According to rev-vdW-DF2, MoH2Cp2 adsorbed on Mo(111) (remark: some starts fell apart, so it may be short-lived) has a largest Mo-H bond length inside the adsorbate of 1.91 Å. According to rev-vdW-DF2, MoH2(cyclo[CCHCHCHCH])Cp adsorbed on Si-terminated hexagonal MoSi2(10-11) has a largest Mo-H bond length inside the adsorbate of 1.87 Å.